First-principles data

We ran HSE06 on the barium copper telluride BaCu₃Te₃ (P6₃/m) and found that its calculated bandgap is 0.00 eV. When the rubidium potassium hafnium telluride RbKHfTe₃ (P2₁/m) is calculated with r2SCAN+rVV10, the mean net atomic charge of Rb from Bader analysis is 0.78 e, the mean net atomic charge of K from Bader analysis is 0.78 e, the mean net atomic charge of Hf from Bader analysis is 1.88 e and the mean net atomic charge of Te from Bader analysis is -1.15 e.